3C-GaP, vacancy–H defect pair (V_P–H_i), charge +1, spin 1/2, about Cs symmetry, nucleus: Ga with 3 P at 2.31 to 2.32 Å, 4.03 Å from the atom with the most spin, mean of 2 alike by DD-PBE0 on HSE06 geometries (remark: this charge is never the stable one) -> atomic spin population (Voronoi partitioning) 0.076 electrons
β-Si3N4 in No. 176, C–Ti defect pair (CSi–TiSi), charge -1, spin 1/2, about Cs symmetry, nucleus: Si with 4 N at 1.67 to 1.75 Å, 3.01 Å from the atom with the most spin, mean of 2 alike by DD-PBE0 on HSE06 geometries -> atomic spin population (Voronoi partitioning) 0.005 electrons
B4 ZnO, Ir dopant on a Zn site (IrZn), charge 0, spin 3/2, about C3v symmetry, nucleus: Ir with 4 O at 2.13 to 2.15 Å, part of the defect and with the most spin by DD-PBE0 on HSE06 geometries -> atomic spin population (Voronoi partitioning) 2.277 electrons
beta-Ga2O3 in C2/m, Mg on Ga's site next to Si on Ga's site, charge +1, spin 1/2, on the Ga site with 4 O at a mean 1.84 Å and the Ga site with 6 O at a mean 2.00 Å, about C1 symmetry, nucleus: Ga with 4 O at 1.83 to 1.87 Å, 4.36 Å from the atom with the most spin by PBEsol on HSE06 geometries -> atomic spin population (Voronoi partitioning) 0.001 electrons
alpha-Ge, Ga–vacancy defect pair (GaGe–VGe), at the measured lattice, charge 0, spin 1/2, about Cs symmetry, nucleus: Ga with 3 Ge at 2.42 to 2.43 Å, part of the defect, 3.98 Å from the atom with the most spin by HSE06 (remark: sensitive to the k-mesh) -> atomic spin population (Voronoi partitioning) -0.001 electrons, p-orbital spin population in the atom's PAW sphere -0.002 electrons, N_d↑ − N_d↓ in the atom's PAW sphere 0.001 electrons
zincblende InP, Ga dopant on a P site (GaP), charge -1, spin 1/2, about C1 symmetry, nucleus: P with 4 In at 2.56 to 2.58 Å, 4.21 Å from the atom with the most spin by r²SCAN on HSE06 geometries -> atomic spin population (Voronoi partitioning) 0.067 electrons
A-type La2O3, N–H defect pair (N_O–H_i), charge -1, spin 1/2, on the O site with 6 La at a mean 2.73 Å, about C3v symmetry, nucleus: La with 7 O at 2.33 to 2.75 Å, 5.87 Å from the atom with the most spin, mean of 3 alike by DD-PBE0 on HSE06 geometries (remark: this charge is never the stable one) -> atomic spin population (Voronoi partitioning) 0.004 electrons
monoclinic ZrO2 in P21/c, C on O's site next to N on O's site, charge +2, spin 1/2, on the O site with 3 Zr at a mean 2.09 Å and the O site with 3 Zr at a mean 2.09 Å, about C1 symmetry, nucleus: Zr with 6 O at 2.04 to 2.29 Å and 1 C at 2.41 Å, 2.41 Å from the atom with the most spin by r²SCAN on HSE06 geometries -> atomic spin population (Voronoi partitioning) 0.054 electrons
4H-SiC, Pt dopant on a Si site (PtSi), 4H polytype, charge -2, spin 1, on the hexagonal site of Si, about C3v symmetry, nucleus: Pt with 4 C at 2.09 to 2.13 Å, part of the defect and with the most spin by PBEsol on HSE06 geometries (remark: the ground state is unsure; a mean over unlike nuclei or directions) -> atomic spin population (Voronoi partitioning) 0.636 electrons
rutile SnO2 in P42/mnm, Zn on Sn's site next to a vacancy of O, charge +1, spin 1/2, about Cs symmetry, nucleus: Sn with 6 O at 2.06 to 2.08 Å, 4.82 Å from the atom with the most spin, mean of 2 alike by r²SCAN on HSE06 geometries -> atomic spin population (Voronoi partitioning) 0.000 electrons
diamond cubic Si in No. 227, In–Ni defect pair (In_Si–Ni_i), charge 0, spin 1/2, about Cs symmetry, nucleus: Si with 1 Ni at 2.27 Å and 4 Si at 2.34 to 2.45 Å, 2.27 Å from the atom with the most spin by PBEsol on HSE06 geometries -> atomic spin population (Voronoi partitioning) 0.051 electrons
monoclinic HfO2 in P21/c, C on O's site next to Y on Hf's site, charge +2, spin 1/2, on the O site with 3 Hf at a mean 2.08 Å, about C1 symmetry, nucleus: Hf with 7 O at 2.09 to 2.20 Å, 2.92 Å from the atom with the most spin by PBEsol on HSE06 geometries -> atomic spin population (Voronoi partitioning) 0.013 electrons
wurtzite GaN in No. 186, Fe–Ge defect pair (FeGa–GeGa), charge +1, spin 5/2, about Cs symmetry, nucleus: Fe with 4 N at 1.95 to 2.01 Å, part of the defect and with the most spin by DD-PBE0 on HSE06 geometries -> atomic spin population (Voronoi partitioning) 4.071 electrons
cubic Y2O3 in No. 206, Ge–O defect pair (Ge_Y–O_i), charge +2, spin 1/2, on the Y site with 6 O at a mean 2.28 Å, about C1 symmetry, nucleus: Y with 6 O at 2.20 to 2.46 Å, 2.35 Å from the atom with the most spin by DD-PBE0 on HSE06 geometries -> atomic spin population (Voronoi partitioning) -0.005 electrons
ordered Hf0.5Zr0.5O2 in No. 7, La–Ta defect pair (LaZr–TaHf), polar orthorhombic phase, Hf and Zr in alternate (001) planes, charge +1, spin 1/2, about C1 symmetry, nucleus: Ta with 7 O at 1.93 to 2.24 Å, part of the defect, 5.12 Å from the atom with the most spin by DD-PBE0 on HSE06 geometries (remark: a lower, rearranged state exists) -> atomic spin population (Voronoi partitioning) 0.000 electrons
anatase TiO2, Co dopant on a Ti site (CoTi), charge 0, spin 1/2, about C2v symmetry, nucleus: Ti with 6 O at 1.92 to 2.00 Å, 3.03 Å from the atom with the most spin, mean of 2 alike by r²SCAN on HSE06 geometries (remark: a lower, rearranged state exists) -> atomic spin population (Voronoi partitioning) 0.000 electrons
cubic diamond (C), Be at a substitutional site (BeC), charge +1, spin 3/2, about Td symmetry, nucleus: C with 4 C at 1.53 to 1.54 Å, 5.05 Å from the atom with the most spin, mean of 12 alike by r²SCAN on HSE06 geometries -> atomic spin population (Voronoi partitioning) 0.010 electrons
zincblende Si0.5Ge0.5, Co interstitial (Co_i), an ordered alloy, charge 0, spin 3/2, about Td symmetry, nucleus: Si with 4 Ge at 2.40 Å, 9.9 Å from the atom with the most spin, mean of 12 alike by DD-PBE0 on HSE06 geometries -> atomic spin population (Voronoi partitioning) 0.007 electrons
alpha-Al2O3, Ge–Hf defect pair (GeAl–HfAl), charge +1, spin 1/2, about C3 symmetry, nucleus: Al with 6 O at 1.83 to 2.05 Å, 2.92 Å from the atom with the most spin, mean of 3 alike by PBEsol on HSE06 geometries (remark: this charge is never the stable one) -> atomic spin population (Voronoi partitioning) -0.001 electrons
c-In2O3, Os dopant on an In site (OsIn), charge +3, spin 1, on the In site with 6 O at a mean 2.19 Å, about C2 symmetry, nucleus: Os with 6 O at 1.85 to 2.08 Å, part of the defect and with the most spin by HSE06 -> atomic spin population (Voronoi partitioning) 1.306 electrons, integrated s spin density inside the atomic PAW sphere 0.074 electrons, p-orbital spin population in the atom's PAW sphere 0.011 electrons, N_d↑ − N_d↓ in the atom's PAW sphere 1.317 electrons, f-orbital spin population in the atom's PAW sphere -0.013 electrons
alpha-quartz SiO2, C–S defect pair (CSi–SO), charge -1, spin 1/2, about C1 symmetry, nucleus: Si with 4 O at 1.61 to 1.63 Å, 2.62 Å from the atom with the most spin by HSE06 (remark: a lower, rearranged state exists) -> atomic spin population (Voronoi partitioning) 0.005 electrons, integrated s spin density inside the atomic PAW sphere 0.001 electrons, p-orbital spin population in the atom's PAW sphere 0.002 electrons, N_d↑ − N_d↓ in the atom's PAW sphere 0.002 electrons
zinc-blende GaAs in F-43m, O on As's site next to Te on As's site, charge +1, spin 1/2, about C1 symmetry, nucleus: Ga with 4 As at 2.45 Å, 4.05 Å from the atom with the most spin, the lower in isotropic coupling's size of 2 such by PBEsol on HSE06 geometries (remark: this charge is never the stable one) -> atomic spin population (Voronoi partitioning) 0.022 electrons